Computed values

When a full inhibitor layer of 1-octanethiol (bound by OctSH + OH* → C8H17S* + H2O) on amorphous Al$_{2}$O$_{3}$ with 7.2 OH/nm² (surface cell area 1.11 nm², 4.5 molecules nm⁻²) is calculated with optB88-vdW//r2SCAN+rVV10 (remark: r2SCAN+rVV10 missed its lab check on layers' densities and losses; one patch of a glass that a learned potential made; the full layer is unfavourable at 200 °C and 100 Pa; the slab has a lower form), the mean reaction energy per molecule is -0.35 eV and the reaction energy of putting back the most weakly held molecule is 0.07 eV.

When a full inhibitor layer of pyridine (bound by pyridine → C5H4N* + ½ H2) on W (110), bare (surface cell area 1.48 nm², 4.7 molecules nm⁻²) is calculated with optB88-vdW//r2SCAN+rVV10 (remark: r2SCAN+rVV10 missed its lab check on layers' densities and losses), the mean reaction energy per molecule is -1.68 eV and the reaction energy of putting back the most weakly held molecule is -1.38 eV.

We ran r2SCAN+rVV10 on a full inhibitor layer of trimethoxy(propyl)silane (bound by Si(nPr)(OMe)3 + H* → SiC5H13O2* + CH4O) on β-Si3N4(0001) with 6.0 OH and 6.0 NH per nm² (1.50 nm² cell, 2.0 molecules per nm²) (remark: this method missed its lab check on layers' densities and losses; the slab has a lower form; this layer may not form) and found that its mean reaction energy per molecule is -0.83 eV and its reaction energy of putting back the most weakly held molecule is -1.01 eV.

When a full inhibitor layer of iodoethane (bound by EtI → C2H4* + I* + ½ H2) on Ru (0001), bare (surface cell area 1.57 nm², 2.5 molecules nm⁻²) is calculated with RPBE//r2SCAN+rVV10 (remark: r2SCAN+rVV10 missed its lab check on layers' densities and losses; the first product reacted further), the mean reaction energy per molecule is -1.25 eV and the reaction energy of putting back the most weakly held molecule is -1.09 eV.